Computed values

formula	space group	case	theory	remark	result	experiment
ZrSnS<sub>2</sub>Se<sub>2</sub>	P2/m	-	PBE+D3(BJ)	doubtful	density of electronic states g(E) within roughly 0.4 eV on either side of the Fermi level 0.173 states/eV per atom	-
Suzuki-type Na<sub>6</sub>MnCl<sub>8</sub>	-	neutral Na monovacancy, 30-atom supercell	DFT (PBE)	-	total spin magnetic moment of the cell 9 μB; maximum local spin moment 4.063 μB	-
cotunnite-type SrH2	Pnma	(001) surface, 7.2 Å film	DFT (PBEsol)	-	E<sub>vac</sub> − E<sub>VBM</sub> 4.33 eV	-
α-tin monoxide	P4/nmm	nanosheet, 1 layer thick	r2SCAN+rVV10	-	E<sub>vac</sub> − E<sub>VBM</sub> 5.84 eV	SnO (P4/nmm): ionisation energy 4.65 eV (film, p-type, measured in air, photoelectron spectroscopy in air)
ordered AlAs<sub>0.5</sub>Sb<sub>0.5</sub>(11-20) surface	R3m	d<sub>slab</sub> = 4.2 Å	DFT (PBEsol)	-	CBM depth below vacuum 3.78 eV	-
ordered InGaMg<sub>0.5</sub>Cd<sub>0.5</sub>O<sub>4</sub>	Cm	-	DFT (PBEsol)	-	average bond length from Cd to its 4 closest atoms 2.153 angstrom; average bond length from Mg to its 4 closest atoms 1.980 angstrom	-
selenium	Cmmm	-	DFT (PBE)	-	ρ 5.780 g/cm^3; ⟨d<sub>NN</sub>⟩ 2.821 angstrom; average bond length from Se to its 6 closest atoms 2.831 angstrom	Se (phase not stated): density 4.79 g/cm³ (given as specific gravity)
ordered Ga<sub>0.5</sub>Al<sub>0.5</sub>Sb(11-20) surface	P3m1	d<sub>slab</sub> = 6.6 Å	BLYP+D3	-	surface energy 0.62 J/m^2	-
tin dioxide	P6<sub>3</sub>mc	nanosheet, 5L	HSE06@PBE	doubtful	CBM depth below vacuum 6.19 eV	SnO2 (P42/mnm): electron affinity 4.8 eV
HfSSe	C2/m	sheet, 1 layer	PET-OMat-S+D3(BJ) (machine-learned potential)	-	energy of cleavage 0.39 J/m^2	-
palladium disulfide(100) surface	Pbca	d<sub>slab</sub> = 8.3 Å	WC	-	density of electronic states g(E) within roughly 0.2 eV on either side of the Fermi level 0.330 states/eV per atom	-
wurtzite indium nitride(10-10) surface	-	d<sub>slab</sub> = 12.2 Å	DFT (PBE)	-	E<sub>vac</sub> − E<sub>VBM</sub> 4.98 eV	-
TaV2Co6Ni3	R-3m	-	DFT (PBEsol)	-	magnetization M 0.18 μB/atom	-
Zr2Sn2S5Se3	Cm	Cl substituting for S (site 2 of 3), 1 in 10	optB86b-vdW	doubtful: it includes the strain energy of another functional's geometry	substitution energy E<sub>sub</sub> -1.01 eV	-
CoNiSi4	R-3m	neutral Co-on-Si antisite (4-fold site), 24-atom cell, from the pure elements	DFT (PBEsol)	-	formation enthalpy 1.34 eV	-
Fe<sub>5</sub>Ni<sub>2</sub>	C2/m	-	r2SCAN meta-GGA	-	density of electronic states g(E) within roughly 0.2 eV on either side of the Fermi level 0.743 states/eV per atom; spin polarisation of the electronic states near the Fermi level -65.13 %; maximum local spin moment 2.762 μB	-